Computed values

| crystal | space group | case | method | result |
|---|---|---|---|---|
| AuAgCl6 | P312 | +2.25% biaxial strain in the (0001) plane, other dimensions held | SCAN+rVV10 | calculated smallest direct gap 0.751 eV |
| triclinic SnC2N2Se2 | P-1, No. 2 | under 3 GPa pressure | vdW-DF | calculated smallest direct gap 2.205 eV |
| zincblende SiGe | - | under uniaxial strain of -3.6% in the [001] direction | HSE06 | calculated smallest direct gap 2.423 eV; energy relative to the unstrained cell 10.38 meV/atom; uniaxial stress, positive in tension -4.190 GPa |
| tetragonal germanium(IV) bromide | I-42m, No. 121 | under 6 GPa pressure | HSE06+D3 | calculated smallest direct gap 3.755 eV |
| orthorhombic C10H6N4O4 | Fmmm, No. 69 | under 1 GPa pressure | HSE06+D3(BJ) | calculated smallest direct gap 3.036 eV |
| triclinic TeSe3O | P1, No. 1 | - | RS-DDH | calculated smallest direct gap 1.757 eV |
| trigonal Sn2Pb4Se5Te | P3m1, No. 156 | applied [1-100]–[11-20] shear of +2.4% | HISS | calculated smallest direct gap 0.415 eV |
| triclinic C11H20N2O3 | P1, No. 1 | under 2 GPa pressure | r2SCAN+D3(BJ) | calculated smallest direct gap 5.265 eV |